Calculated properties

Nickel at the palladium position (9-fold site) in CaPd4Ga6 (P-6m2, #187) (substitution level 1/12) was studied in MACE-MPA-0 (machine-learned potential), where its energy of substitution equals 0.30 eV.
Bi substituting for Se in MgHg3Se4 (P-43m) (1 in 16) was studied in GGA-PBEsol, where its energy of substitution equals 1.93 eV.
Within HSE, zirconium at the titanium position (site 2 of 2) in β-bismuth tetratitanate (substitution level 1/8) (remark: doubtful: it includes the strain energy of another functional's geometry) is found to have an energy of substitution of -0.64 eV.
Zinc at the cadmium position in CsMg2Cd2As3 (Pmmm, #47) (substitution level 1/8) was studied in r2SCAN+D4, where its energy of substitution equals -0.11 eV.